Calculated properties

Compound & Symmetry & System & Theory & Remark & Result \\
\hline
wurtzite AlN & No. 186 & Y$_{\mathrm{Al}}$-Zr$_{\mathrm{Al}}$ complex, charge 0, spin 1/2, about Cs symmetry, nucleus: N with 2 Al at 1.82 Å, 1 Zr at 2.14 Å and 1 Y at 2.17 Å, 2.14 Å from the atom with the most spin & r2SCAN on HSE06 geometries & - & ¹⁴N quadrupole coupling constant e²qQ/h -1.18 MHz; Voronoi atomic spin population ρ 0.072 electrons \\
SiO$_2$ (amorphous, surface OH: 4.1 nm⁻²) & - & band of the bend of OH bonded to Si (mixed with the motion of the slab's own bonds; Si-O stretch of OH bonded to Si; the 2nd highest in wavenumber of 3 such; one mode per cell) at the reacting site before the step O-H* + Hf(NEtMe)4 → O-Hf(NEtMe)3* + HNEtMe, 1.5 nm² per periodic cell & rev-vdW-DF2 & such values missed their lab check in r2SCAN+rVV10; one small patch, and a learned potential made the glass; less sure, as it couples to atoms that were held & harmonic vibrational wavenumber ν̃ 851 cm-1 \\
single H substituting for one O in amorphous In–Hf oxide of composition In:Hf = 5:1 & - & E$_F$ − E$_{CBM}$ = 0, vs. ½O$_2$ and ½H$_2$ & r2SCAN & a learned potential made the glass; not checked against measurements & formation energy spread (1σ) over sites at charge +1 0.38 eV \\
bare W(110) surface & - & ordered monolayer of the thiol C11H25NS (R-SH → RS* + ½ H2, R = 11-aminoundecyl), packing density 3.54 molecules/nm², 1 per supercell & rev-vdW-DF2 & - & count of tail torsion angles in the gauche state 0 per cell; average number of bonds to the surface 3 per molecule; average adsorbate–substrate bond length d(S–W) 2.48 Å \\
gaseous SiH(OEt)2 & - & name: diethoxohydridosilicon & binary-encounter-Bethe (BEB) theory on G0W0 levels//ωB97X-D3(BJ) & not checked against measurements & k$_{ion}$ (Maxwellian electrons, k$_{BT}$ = 2 eV) 4.7e-16 m³/s; k$_{ion}$ (Maxwellian electrons, k$_{BT}$ = 3 eV) 3.5e-15 m³/s; k$_{ion}$ (Maxwellian electrons, k$_{BT}$ = 5 eV) 2.3e-14 m³/s; k$_{ion}$ (Maxwellian electrons, k$_{BT}$ = 10 eV) 1.2e-13 m³/s \\
(-111)-oriented monoclinic ZrO$_2$ after surface hydroxylation (4.5 × 10¹⁴ OH/cm² in bridging sites) & - & C atom (bonded to 3 H and Si; one of 3 alike) of intact adsorbed SiHMe3, at a coverage of 0.75/nm² & r2SCAN ΔSCF on r2SCAN+rVV10 geometries & not checked against measurements & core-level C 1s binding-energy shift (relative to C bonded to 3 H and Si in gaseous SiHMe3) -0.58 eV; initial-state part of the C 1s shift (relative to C bonded to 3 H and Si in gaseous SiHMe3) 0.42 eV; final-state (screening) part of the C 1s shift (relative to C bonded to 3 H and Si in gaseous SiHMe3) -1.00 eV \\
the reaction cyclo[C(CH2CH3)(O)CHCCCH]* → CH3CH2C(O)CHCCCH* on Ir(100) & - & - & r2SCAN+rVV10//rev-vdW-DF2 & not checked against measurements & energy of reaction with all species adsorbed separately -0.53 eV \\
amorphous ternary oxide containing indium and gallium in a mole ratio of 2 to 1 & - & In atom (bonded to 5 O; 2.83 Å from the defect) at an O vacancy (charge +2; the missing O was bonded to 2 In and 1 Ga; nearest metals Ga at 1.9 Å, In at 2.5 Å, In at 2.8 Å, In at 3.2 Å and In at 3.6 Å) & r2SCAN & not checked against measurements; a learned potential made the glass; includes a lasting rearrangement of the glass; without the cell's charged background, about 0.2 eV higher per unit of positive charge; with the core hole its sign may differ & In 1s BE shift (initial state only) vs. mean In BE of the defect-free film 0.13 eV; change in the atom's initial-state In 1s binding energy on introducing the defect 0.00 eV \\